Simulation summary

According to RPBE, the θ-CuAl2 (-5 -3 4)/(-3 2 1) asymmetric 31° grain boundary doped with interstitial carbon (site 13 of 95, sorted from most to least stable with an ML potential, 0.91 solute atoms nm⁻²) (remark: not checked against measurements) has a solute segregation energy with respect to its preferred site in bulk CuAl2 (negative = favourable) of 0.07 eV.